Hf₄CuGaC₂ [P6̄m2, no. 187], Ni substitutional on Cu (NiCu), 1 in every 4 substituted | r²SCAN | cell parameter a: 3.268 Å | unit-cell edge length c: 13.56 Å | average distance from the dopant site to its 6 nearest neighbors: 2.704 Å | relative change in volume per atom: -0.594 %
Ca₆Sc₂Cu₅Au₃ [I4mm, no. 107] | SevenNet-0 (machine-learned potential) | K0: 54 GPa
Mn₅Co [Cmmm, no. 65] | LDA+SOC | magnetic moment: 0.00 μB/atom
(1 0 0)-oriented LaNiGa₃ surface [I4̄m2, no. 119], film 4.2 angstroms in thickness | MACE-MPA-0 (machine-learned potential) | surface energy per unit area: 0.97 J m-2
FeCuO₃ [R3̄, no. 148] | r2SCAN+rVV10 (remark: not the ground state; doubtful: it includes the strain energy of another functional's geometry) | formation energy per atom: -1.17 eV atom⁻¹
GaAl₅ [P3̄m1, no. 164], Pb substitutional on Ga (PbGa), 1 in every 4 substituted | r²SCAN | cell parameter a: 2.890 Å | unit-cell edge length c: 13.97 Å | average distance from the dopant site to its 12 nearest neighbors: 2.963 Å | relative change in volume per atom: 4.817 %
Y₄O [Pm3̄m, no. 221] | LDA | DOS within ~0.4 eV of EF: 1.150 states/eV per atom
double perovskite MgLa₂GeO₆, Pb substitutional on La (PbLa), 1 in every 6 substituted | MS0 | M_tot per cell: 1 μB | largest on-site spin moment: 0.202 μB